Calculated properties

Calculations on BiAl4Se5 in P1 with r2SCAN+rVV10 (remark: the crystal is unstable) yield a decomposition energy for Se(s) loss of 1.49 eV per Se atom.